Simulation summary

r2SCAN run on ZrCoGe3 [Cmmm] finished: net magnetic moment μ = 0.00 μB per atom
r2SCAN run on Au2RhIn [P4mm] finished: net magnetic moment μ = 0.00 μB per atom
r²SCAN+U run on CaMnSnO4 [Imma] finished: theoretical bandgap = 1.07 eV
the study of adsorption in BEEF-vdW (on RPBE's structures) run on Ta3Ga2 [P4132], (110) slab, slab: large finished: standard deviation of the hydrogen adsorption energy over the BEEF-vdW ensemble = 0.13 eV
r²SCAN+rVV10 run on tetragonal InTe finished: elongation ratio of the Wulff shape = 1.73, flatness of the minimum-surface-energy crystal shape = 1, percentage area of the main crystallographic form in the equilibrium habit = 31 %, weighted surface energy γ̄ (Wulff shape) = 0.35 J/m², 5 nm particle formation energy = -0.280 eV atom⁻¹, equilibrium crystal shape (ECS) sphericity Ψ = 0.93
r²SCANh run on NbO(AsO4) [P4/n], neutral O vacancy, O-rich finished: E_form = 2.60 eV
r2SCAN run on Ni2PtSi4 [C2/m], (101) slab, spin polarization neglected finished: specific surface energy = 1.60 J/m²
r2SCAN run on La4Pt2Bi [Cmcm] finished: elongation ratio of the Wulff shape = 1.02, flatness of the minimum-surface-energy crystal shape = 1.013, percentage area of the main crystallographic form in the equilibrium habit = 42 %, weighted surface energy γ̄ (Wulff shape) = 0.77 J/m², 5 nm particle formation energy = -0.900 eV atom⁻¹, equilibrium crystal shape (ECS) sphericity Ψ = 0.92
r2SCAN run on IrBe15Sn16As32 [P1] finished: theoretical density = 5.36 g/cm³, energy relative to competing phases = 42 meV per atom, cohesive energy E_c = 3.47 eV atom⁻¹, density of states at the Fermi level = 0.04 per eV per atom
r2SCAN run on Ti2Nb3B6 [Amm2] finished: theoretical bandgap = 0.00 eV
r²SCAN+rVV10 run on LaPtAu2 [C2/c] finished: elongation ratio of the Wulff shape = 1.13, flatness of the minimum-surface-energy crystal shape = 1.05, percentage area of the main crystallographic form in the equilibrium habit = 16 %, weighted surface energy γ̄ (Wulff shape) = 1.29 J/m², 5 nm particle formation energy = -0.610 eV atom⁻¹, equilibrium crystal shape (ECS) sphericity Ψ = 0.96
r²SCAN+U run on CoCN2 [P63/mmc] finished: bulk modulus B = 122 GPa